DFT results

With r²SCAN+U, we obtain for ReNiDy2O6 (P21/c) (remark: without scattering by spins) a lattice thermal conductivity along the a axis at 300 K from the Boltzmann transport equation with r2SCAN+U of 3.79 W/m-K, a r2SCAN+U phonon thermal conductivity in the b direction at 300 K from the Boltzmann transport equation of 4.49 W/m-K, a κ_L along c at 300 K (r2SCAN+U, phonon BTE) of 3.70 W/m-K, a lattice thermal conductivity along the most conductive direction at 300 K (BTE, r2SCAN+U) of 4.49 W/m-K and an orientation-averaged κ_ph at 300 K with all elements monoisotopic (Boltzmann transport, r2SCAN with a Hubbard U correction) of 4.01 W/m-K.